We ran PBEsol on a nanosheet of S8 Se5 Te3 Zr8 and found that its mean distance to the nearest neighbour is 2.607 Å, its height between the outermost atoms is 3.320 Å, its lattice constant a is 12.88 Å, its lattice constant b is 14.86 Å, its mean distance from Se to its 3 nearest neighbours is 2.684 Å and its mean distance from Te to its 3 nearest neighbours is 2.906 Å. When a (110)-oriented α-WB surface [I4_1/amd, No. 141] (thickness t = 4.4 Å) is calculated with r2SCAN, the mean distance to the nearest neighbour is 2.035 Å, the distance between the film's outermost nuclei is 2.764 Å and the shortest distance between two atoms is 1.792 Å. We ran PBE on a (001)-oriented AgReO4 scheelite surface (thickness t = 11.6 Å) and found that its mean distance to the nearest neighbour is 1.875 Å, its distance between the film's outermost nuclei is 10.80 Å and its shortest distance between two atoms is 1.730 Å. We ran PBE on a (100)-oriented Mn1 O4 V1 surface [Cmmm, No. 65] (thickness t = 12.7 Å) and found that its mean distance to the nearest neighbour is 1.841 Å, its distance between the film's outermost nuclei is 12.25 Å and its shortest distance between two atoms is 1.734 Å. When a (110)-oriented GeS2-II surface (thickness t = 9.8 Å) is calculated with PBEsol, the mean distance to the nearest neighbour is 2.179 Å, the distance between the film's outermost nuclei is 9.710 Å and the shortest distance between two atoms is 2.036 Å. When a (0001)-cut slab of Mg3 Sn1 (ca. 13 Å thick, outermost magnesium exchanged for indium) is calculated with PBEsol, the mean distance to the nearest neighbour is 3.070 Å, the height between the outermost atoms is 10.83 Å and the distance from a replaced site to the nearest atom of the rest of the film is 3.155 Å. When a nanosheet of Hf1 S6 Ta1 Zr1 [Cm, No. 8] (number of layers: 2) is calculated with PBE+D3(BJ), the mean distance to the nearest neighbour is 2.500 Å, the height between the outermost atoms is 8.806 Å and the mean spacing of the layers is 5.776 Å. We ran PBEsol on a (001)-oriented C1 N2 Nb2 Zr1 surface [I4/mmm, No. 139] (thickness t = 20.0 Å) and found that its mean distance to the nearest neighbour is 2.173 Å, its distance between the film's outermost nuclei is 17.91 Å and its shortest distance between two atoms is 2.029 Å.